Calculated properties

Task: estimate the HSE06 result for Cs2NiSiTe4 (C2/c).
Answer: computed min. direct gap 1.98 eV and computed E_g (with SOC) 1.79 eV

Task: estimate the r2SCAN result for RbF·H2O (Pmma).
Answer: shear elastic modulus 9 GPa and Young's modulus (Y) 24 GPa

Task: estimate the r²SCAN+rVV10 result for the (01-12) surface plane of MgHf(BO3)2 (R-3).
Answer: surface formation energy 1.15 J m-2

Task: estimate the r²SCAN+D4 result for Sc6VTe7I7 (R32).
Answer: ρ_calc 4.77 g/cm^3 and ΔE vs. competing phases 69 meV per atom

Task: estimate the r2SCAN result for the actinium tungsten oxide Ac6WO12 (R-3).
Answer: ρ_calc 8.62 g/cm^3 and E_coh 6.76 eV/atom

Q: What does r2SCAN give for a V_Tb⁰ center in terbium manganese selenide Tb2MnSe4 (Pnma) (remark: 4f moments left out)?
A: The total magnetic moment change ΔM upon vacancy formation is 0.15 μ_B.

Q: What does r2SCAN give for Li3In4N4 (R3m)?
A: The ρ_calc is 5.90 g/cm^3, the ΔE vs. competing phases is 37 meV per atom and the E_coh is 3.32 eV/atom.

Q: What does r2SCAN give for CdAl2SiP4 (Cmc2_1)?
A: The magnetization M is 0.00 Bohr magnetons per atom.

Q: What does r²SCAN+rVV10 give for CdCoS2 (I-42d)?
A: The formation energy is -0.62 eV/atom.

Q: What does r²SCAN+rVV10, against HSE06's band edges give for a H_i center in MgBe12C5N2 (I-4m2)?
A: The depth of the defect's deepest level from the nearer band edge is 0.93 eV, the depth of the donor charge transition level from the CBM is 1.39 eV, the acceptor charge transition level referenced to the VBM is 0.93 eV and the E_f(H_i⁺, E_F = E_VBM) is 1.52 eV.

Q: What does HSE06 give for In2AsP (I-42d)?
A: The computed bandgap energy is 0.84 eV.

Task: estimate the r2SCAN result for cubic Laves phase LaNi2.
Answer: magnetization M 0.00 Bohr magnetons per atom